Simulation summary

According to DFT-r2SCAN, Sc2Rh3Cd2(001) surface (I4/mmm, #139) (remark: on (001), O next to Cd, H to Rh) has an activation barrier Ea for dissociative adsorption of H2O(g) calculated with the r2SCAN functional of 0.79 eV, a r2SCAN H2O* dissociation barrier of 1.04 eV, an ETS(H2O dissociation, r²SCAN) of 0.79 eV and an energy of dissociatively adsorbed H2O with adjacent fragments, using the r²SCAN functional of 0.06 eV.
At the DFT-r2SCAN level, Ni7Ge3(100) surface (C2/m, #12) (remark: on (100), next to Ni) shows an activation barrier Ea for dissociative adsorption of H2O(g) calculated with the r2SCAN functional of 0.72 eV, a r2SCAN H2O* dissociation barrier of 1.21 eV and an ETS(H2O dissociation, r²SCAN) of 0.72 eV.
At the DFT-r2SCAN level, Hf2Ti4HgC4Cl3(0001) surface (P-3m1, #164) (remark: on the Cl side of (0001), O next to Ti, H to C and Ti) shows an activation barrier Ea for dissociative adsorption of H2O(g) calculated with the r2SCAN functional of 0.11 eV, a r2SCAN H2O* dissociation barrier of 0.79 eV and an ETS(H2O dissociation, r²SCAN) of 0.11 eV.